Within PBEsol, a (0 0 1)-oriented surface of monoclinic HfO2 in P21/c, no. 14 (5.2 Å film) is found to have an ionization potential of 7.2 eV.

A hydrogen dopant on an oxygen site (next to 2 Ta) in TaNbO5 in Pm, no. 6 (1 in 20) was studied in r2SCAN, where its cell parameter a equals 3.826 Å, its length of lattice vector b equals 3.850 Å, its cell length c equals 6.799 Å, its ⟨dNN⟩ (dopant site, 2-fold coordination) equals 1.959 Å and its ΔV_atom/V_atom equals -0.533 %.

Within AM05, the (110) surface of WNi in P4/mmm (5.6 Å film) is found to have an average DOS within approximately ±0.2 eV of the Fermi level of 1.195 states/eV per atom.

BaSrTi2O6 in Fm-3m, no. 225 was studied in PET-OMat-S (machine-learned potential), where its atomic volume equals 13 A^3/atom.

Within LDA, the (110) surface of PdNiSi2 in P21/m (8.6 Å film) is found to have a work function φ of 4.9 eV.

Within PBEsol, a film with its surfaces parallel to the (100) planes of Nb2C (about 11 Å thick, with Zr for the outermost Nb) is found to have an average DOS within approximately ±0.2 eV of the Fermi level of 0.825 states/eV per atom.

Re2C in P63/mmc, no. 194 was studied in PBEsol+SOC, where its calculated band gap Eg equals 0.0 eV.

Within LDA, a (0 1 0)-oriented surface of Hf3Zr2N5 in Immm, no. 71 (6.8 Å film) is found to have a work function φ of 2.4 eV.